* hydroxylated (001) face of monoclinic-phase HfO2 bearing 7.6 bridging OH groups per square nanometer, O atom (bonded to N, and to Hf of the surface) of intact adsorbed N2O, coverage 0.95 per nm²: PBEsol ΔSCF on r2SCAN+rVV10 geometries (remark: its lab check passed, but had no case like this; less sure, as electrons probably drifted into a level that the hole pulls down) O 1s core ionization energy (relative to the vacuum level of the surface with no adsorbate, calibrated using one experimental peak) 540.87 eV, O 1s binding energy shift relative to the substrate peak 5.46 eV